DFT results

An In atom (bonded to 6 O at 2.11 to 2.40 Å) in low-density a-InGaZnO4 model with ρ = 5.24 g·cm⁻³ (pristine, quenched model 1) was studied in r2SCAN with semicore states (remark: such values missed their lab check, which had only other elements; a learned potential made the glass; the sign means little, as η is near 1), where its QCC C_Q for In-115 equals -111 MHz.